First-principles data

## Ge(100)-(2×1):H with one H per dimer atom, etch step (*Ge)2(*GeH)GeF + HF(g) → (*Ge)2GeF2 + *GeH2 (HF breaking the Ge-Ge dimer bond), in-plane cell area of 1.28 nm²
r²SCAN+rVV10 results
Ge-F distance at the transition state (a bond that the reaction forms): 2.23 Å
Ge-H distance at the transition state (a bond that the reaction forms): 2.16 Å
fluorine–hydrogen separation in the transition state for the bond that breaks: 0.99 Å
scissile Ge–Ge bond length in the transition-state geometry: 3.18 Å

## Si36N22C28H54 model of a-SiCN:H at 39 at% H, reaction Si-N + CH3OH → Si-OCH3 + H-N of one molecule with one Si-N bond, one site chosen for a low TS energy: bond length 1.75 Å, Si under attack bound to 1 H and 3 N, departing N bound to 3 Si at 113° and 122° from the bond
r²SCAN+rVV10 results
remark: the glass is a bond-switching model
ZPE correction to the energy of the reactant complex (relative to the isolated molecule and pristine glass): 0.02 eV
zero-point energy correction to the reaction energy (relative to the free gas and the empty glass): 0.06 eV

## W substitutional at the Si site of freestanding single-layer WSi2N4
r²SCAN+rVV10 results
remark: such values missed their lab check
(+/0) charge transition level above the VBM: 0.21 eV
(+/0) charge transition level below the CBM: 2.04 eV
vacuum-aligned ε(+1/0): -5.01 eV
(0/-) charge transition level above the VBM: 1.87 eV
(0/-) charge transition level below the CBM: 0.37 eV
vacuum-aligned ε(0/-1): -3.34 eV

## amorphous phase of In-Ga-Zn-O with 1:1:2 cation stoichiometry, O atom (bonded to 2 In and 2 Zn; 2.96 Å from the defect) at an O vacancy holding one H (charge +1; as H on metal; the missing O was bonded to 1 In, 1 Ga and 2 Zn; nearest metals In at 2.0 Å, Zn at 2.3 Å, Zn at 2.4 Å, Ga at 2.7 Å and Zn at 3.5 Å)
LAK on r²SCAN geometries results
remark: such values missed their lab check; a learned potential made the glass; includes a lasting rearrangement of the glass
oxygen-17 quadrupolar coupling C_Q: 1.35 MHz